## Cd4 Pb1 Se3 Te2 (Cm, no. 8)
r²SCAN results
hole eff. mass (directional harmonic avg.): 1.251 mₑ
max. Γ phonon freq. (computed cell): 192.5 cm⁻¹

## Ba4 Bi1 I1 Te2 (I4/mmm, no. 139)
PET-OMAD-S (machine-learned potential) results
C44: 7.31 GPa
Hill-averaged Poisson ratio: 0.279
polycrystalline P-wave velocity: 2.837 km/s
aggregate shear-wave velocity VS: 1.572 km/s
ΘD (elastic): 148.6 K

## Mn1 Na1 Sb1 (P4/nmm, no. 129)
PBEsol results
volume per atom: 24.6 Å³/atom

## Ag1 Br1 (F-43m, no. 216)
MS0 results
calculated electronic band gap: 1.47 eV
experimental value: Ag1 Br1 (Fm-3m): band gap = 2.69 eV (single crystal, indirect)

## Ga1 Hf1 V1 (P4/nmm, no. 129)
r²SCAN+D3(BJ) results
calculated electronic band gap: 0.00 eV

## Ag2 Au1 In1 (I4/mmm, no. 139)
HSE06 results
remark: doubtful: it includes the strain energy of another functional's geometry
formation energy: -0.13 eV/atom

## ZrRhSb (F-43m)
r²SCAN results
G_VRH: 69.08 GPa
Young's modulus (Voigt–Reuss–Hill average): 179.4 GPa
C11: 236.8 GPa
C12: 104.4 GPa
C44: 71.08 GPa

## Al6 As1 P5 (C222, no. 21), at 2 GPa
PBEsol results
lowest ω_opt(Γ) (< 0 if imaginary): 103.5 cm⁻¹
orientation-averaged phonon thermal conductivity at room temperature: 38.80 W/mK
average lattice thermal conductivity of the isotopically pure crystal at room temperature: 38.80 W/mK

## Al1 As1 In3 P1 Sb2 (Cm, no. 8)
r²SCAN results
hole eff. mass (directional harmonic avg.): 0.102 mₑ
max. Γ phonon freq. (computed cell): 371.4 cm⁻¹
formation energy referenced to the I-42m phases of In4PAsSb2 and Al4PAsSb2: 1.773 meV atom⁻¹

## Al3 Ni2 Pd1 (P4/mmm, no. 123)
r²SCAN+rVV10 results
formation energy: -0.73 eV/atom

## Ga4 Mn1 (Pnnm, no. 58)
r²SCAN results
remark: not the ground state; doubtful: it relaxed to a cell whose proportions differ from the given one's by over 8%
lowest ω_opt(Γ) (< 0 if imaginary): 38.33 cm⁻¹

## Ge1 La2 Rh1 (Amm2, no. 38)
PET-OMat-S (machine-learned potential) results
remark: without LO-TO splitting
highest Γ-point phonon frequency: 160 cm⁻¹

## Sn5Si2C (P3m1), at 2 GPa
HSE06 results
lowest ω_opt(Γ) (< 0 if imaginary): 32.91 cm⁻¹

## Pt1 Ta1 (Cmcm, no. 63), -3% biaxial strain in the (010) plane
HSE06 results
remark: doubtful
elastic strain energy: 41.12 meV atom⁻¹

## Ga1 Sc2 Zr1 (P4/mmm, no. 123)
PBEsol results
remark: without LO-TO splitting
highest Γ-point phonon frequency: 212 cm⁻¹

## As2 Ga5 N2 P1 (R3m, no. 160)
PET-OMat-S (machine-learned potential) results
formation energy: -0.14 eV/atom

## Ag1 Au1 Hf8 Rh2 (I4/mmm, no. 139), -3% biaxial strain in the (110) plane, other dimensions held
r²SCAN+SOC results
electronic density of states near the Fermi level (within about 0.4 eV): 0.536 states/eV per atom

## Ag1 Ba1 Pd1 Sr1 (Amm2, no. 38), +2% biaxial strain in the (001) plane
PET-OMat-S (machine-learned potential) results
elastic strain energy: 3.406 meV atom⁻¹
avg. in-plane stress (+ = tension): 0.840 GPa

## Zn2GaPN4 (I-4), +2% biaxial strain in the (001) plane
r²SCAN+D4 results
calculated min. direct gap: 3.369 eV

## ScPtP (P-6m2)
r²SCAN results
volume per atom: 17.0 Å³/atom

## LaSi2TaO8 (I-4m2)
r²SCAN results
volume per atom: 11.8 Å³/atom

## In4 La3 S12 Y1 (Pm, no. 6)
r²SCAN results
unit-cell parameter a: 6.616 Å
cell parameter along the b axis: 9.631 Å
unit-cell parameter c: 7.288 Å
density: 4.827 g cm⁻³
average nearest-neighbor distance: 2.637 Å
angle between the a and c axes of the conventional cell: 90.33 deg

## 3C-SiC (F-43m), +1.5% shear strain between [110] and [001]
DD-RSH-CAM results
calculated min. direct gap: 5.890 eV
experimental value: unstrained SiC (cubic, F-43m): smallest direct gap = 6.0 eV (300 K)

## Cu1 Na5 O2 Te1 (P4/mmm, no. 123)
r²SCAN results
orientation-averaged phonon thermal conductivity at room temperature: 2.667 W/mK
κ_lat ⊥ c at room temperature: 2.953 W/mK
c-axis κ_lat at room temperature: 2.095 W/mK
average lattice thermal conductivity of the isotopically pure crystal at room temperature: 2.682 W/mK

## Co2 Hf1 Si2 (I4/mmm, no. 139), at 6 GPa
PET-OMAD-S (machine-learned potential) results
volume per atom: 12.6 Å³/atom

## Cd1 In2 O6 Si1 (R3, no. 146), +0.75% biaxial strain in the (0001) plane
PBEsol results
remark: without LO-TO splitting
highest Γ-point phonon frequency: 670 cm⁻¹

## Sc3CoAl3Sn2 (P-62m)
GAM results
formation energy: -0.31 eV/atom

## GdCuO2 (P63/mmc), -3% biaxial strain in the (0001) plane, other dimensions held
LDA+U results
largest single-site spin moment (m_max): 6.850 μB

## Ag2CdSiS2Te2 (Fmm2)
r²SCAN results
max. Γ phonon freq. (computed cell): 455.9 cm⁻¹

## Ga1 Ru1 Sc1 (P-62m, no. 189)
PBEsol results
bulk modulus B0: 151 GPa

## Ag1 Al1 Ti1 Zn1 (Pmmm, no. 47)
PBEsol results
volume per atom: 15.5 Å³/atom

## Y2PdAg (P4/mmm), -1% biaxial strain in the (110) plane
optPBE-vdW results
remark: without LO-TO splitting
highest Γ-point phonon frequency: 169 cm⁻¹